## ordered Sr0.5Ca0.5TiO3 (space group P4/mmm, tetragonal)
DFT-PBE results
density: 4.435 g/cm^3
⟨dNN⟩: 2.109 Å
cell length a: 3.911 Å
lattice constant c: 7.819 Å
⟨d⟩ from the Ti site to its 6 NNs: 1.955 Å

## LiPb2ReO6 (space group Fm-3m, cubic)
DFT-PBEsol results
density: 9.514 g/cm^3
⟨dNN⟩: 2.086 Å
cell length a: 7.890 Å
⟨d⟩ from the Li site to its 6 NNs: 2.056 Å

## ZnF2 (space group Pnma, orthorhombic), P = 2.5 GPa
DFT-PBEsol results
density: 5.194 g/cm^3
⟨dNN⟩: 1.934 Å
min. NN distance for Zn: 1.898 Å
measured: ZnF2 (tetragonal, P42/mnm) at ambient pressure: density 4.84 g/cm³

## ordered SnSe0.5S0.5 (space group Pmc21, orthorhombic)
DFT-PBEsol results
density: 5.899 g/cm^3
⟨dNN⟩: 2.685 Å
cell length a: 4.041 Å
lattice constant b: 6.117 Å
lattice constant c: 7.937 Å
avg. 1NN shell distance (Sn site): 3.065 Å

## RhAl (space group R-3m)
DFT-PBEsol results
density: 7.812 g/cm^3
⟨dNN⟩: 2.565 Å
cell length a: 2.844 Å
lattice constant c: 11.82 Å
⟨d⟩ from the Rh site to its 12 NNs: 2.705 Å
measured: RhAl (Pm-3m): density 8.1 g/cm³ (X-ray)

## SrCu2As2 (space group P-3m1)
DFT-r2SCAN results
density: 5.870 g/cm^3
⟨dNN⟩: 2.535 Å
cell length a: 4.052 Å
lattice constant c: 7.251 Å
⟨d⟩ from the Cu site to its 4 NNs: 2.436 Å

## Zr5SiN8 (space group R-3m, rhombohedral)
DFT-PBEsol results
density: 5.632 g/cm^3
⟨dNN⟩: 2.039 Å
cell length a: 6.385 Å
lattice constant c: 14.94 Å
avg. 1NN shell distance (Zr site): 2.153 Å

## LiZnSb (space group P4/nmm, tetragonal)
DFT-r2SCAN results
density: 5.151 g/cm^3
⟨dNN⟩: 2.783 Å
cell length a: 4.280 Å
lattice constant c: 6.830 Å
⟨d⟩ from the Li site to its 9 NNs: 3.064 Å
measured: LiZnSb (GaGeLi type, P63mc): density 5.222 g/cm³

## HfSn3O8 (space group P-4m2, tetragonal)
DFT-PBE results
density: 7.768 g/cm^3
⟨dNN⟩: 2.048 Å
cell length a: 3.597 Å
lattice constant c: 10.95 Å
⟨d⟩ from the Sn site to its 4 NNs: 2.052 Å

## cubic BaZrO3, initial space group Amm2
DFT-PBEsol results
density: 6.240 g/cm^3
⟨dNN⟩: 2.269 Å
cell length a: 4.191 Å
min. NN distance for Zr: 2.095 Å
measured: density 6.26 g/cm³ (cubic, theoretical (X-ray) density), a = 4.19 Å

## GeTi2O6 (space group C2, monoclinic)
DFT-PBEsol results
density: 2.923 g/cm^3
⟨dNN⟩: 1.780 Å
cell length a: 9.101 Å
lattice constant b: 5.627 Å
lattice constant c: 5.880 Å
cell angle beta (conventional cell): 94.10 °

## Ba2TiSbS6 (space group P-3m1, trigonal)
DFT (LDA) results
density: 4.555 g/cm^3
⟨dNN⟩: 2.629 Å
cell length a: 6.645 Å
lattice constant c: 6.069 Å
⟨d⟩ from the Sb site to its 6 NNs: 2.538 Å

## CuPt-ordered In0.5Ga0.5As
DFT-PBE results
density: 5.200 g/cm^3
⟨dNN⟩: 2.539 Å
cell length a: 4.223 Å
lattice constant c: 20.74 Å
min. NN distance for Ga: 2.485 Å

## Mn3Ge (space group Pm-3n), -2% uniaxial strain along [001]
DFT-PBEsol results
density: 8.889 g/cm^3
⟨dNN⟩: 2.282 Å
distance from manganese to the closest atom in its first coordination shell: 2.190 Å
distance from Mn to its farthest first-shell neighbor: 2.747 Å
average lateral strain: 0.663 %

## ordered AlP0.5As0.5 (space group R3m, rhombohedral)
DFT-PBE results
density: 2.996 g/cm^3
⟨dNN⟩: 2.415 Å
cell length a: 3.971 Å
lattice constant c: 38.92 Å
⟨d⟩ from the Al site to its 4 NNs: 2.433 Å

## Mo2Fe2NiSi4 (space group P3m1, trigonal)
DFT-PBEsol results
density: 6.444 g/cm^3
⟨dNN⟩: 2.328 Å
cell length a: 3.777 Å
lattice constant c: 9.899 Å
⟨d⟩ from the Fe site to its 8 NNs: 2.348 Å

## wurtzite InSb
DFT-PBEsol results
remark: doubtful
density: 5.670 g/cm^3
measured: InSb (zincblende, F-43m): density 5780 kg/m³ (298 K)

## Ge2BiSbSe5 (space group R3m, rhombohedral)
rev-vdW-DF2 results
density: 6.127 g/cm^3
⟨dNN⟩: 2.780 Å
cell length a: 4.013 Å
lattice constant c: 50.78 Å
avg. 1NN shell distance (Se site): 2.884 Å

## Pb2RuSnO6 (space group P4/mmm, tetragonal)
DFT-PBEsol results
density: 9.496 g/cm^3
⟨dNN⟩: 2.147 Å
cell length a: 3.961 Å
lattice constant c: 8.139 Å
⟨d⟩ from the Ru site to its 6 NNs: 1.985 Å

## CdO (space group P4/nmm, tetragonal)
rVV10 results
density: 7.271 g/cm^3
⟨dNN⟩: 2.278 Å
cell length a: 4.250 Å
lattice constant c: 3.248 Å
⟨d⟩ from the Cd site to its 4 NNs: 2.278 Å
measured: CdO (Fm-3m): density 8.15 g/cm³ (293 K, crystalline)

## CrFeCu4Ge2 (space group R-3m, rhombohedral)
DFT-PBEsol results
density: 8.309 g/cm^3
⟨dNN⟩: 2.509 Å
cell length a: 4.157 Å
lattice constant c: 20.32 Å
avg. 1NN shell distance (Cu site): 2.643 Å

## HfTaCo6Al4 (space group Pmm2, orthorhombic)
DFT-PBE results
density: 8.762 g/cm^3
⟨dNN⟩: 2.540 Å
cell length a: 3.001 Å
lattice constant b: 5.875 Å
lattice constant c: 8.823 Å
⟨d⟩ from the Hf site to its 14 NNs: 2.770 Å

## hcp Fe (space group P63/mmc, hexagonal)
DFT-PBE results
remark: doubtful
density: 9.123 g/cm^3
⟨dNN⟩: 2.406 Å
cell length a: 2.457 Å
lattice constant c: 3.887 Å
⟨d⟩ from the Fe site to its 12 NNs: 2.432 Å
measured: Fe (Im-3m): density 7897 kg/m³ (293 K)

## CsKAgInCl6 (space group P42/mmc)
DFT-PBEsol results
density: 3.671 g/cm^3
⟨dNN⟩: 2.756 Å
cell length a: 7.302 Å
lattice constant c: 10.30 Å